Computed values

When isolated Ni atom on free-standing monolayer 1H-MoS2 stretched biaxially by 6%, with two closest-spaced S vacancies on opposite faces (initial adsorption site, periodic layer of 79 atoms per supercell) is calculated with HSE06+rVV10 on r2SCAN+rVV10 geometries, the highest filled level relative to the vacuum (on the atom's side) is -6.14 eV and the lowest empty level relative to the vacuum (on the atom's side) is -5.45 eV.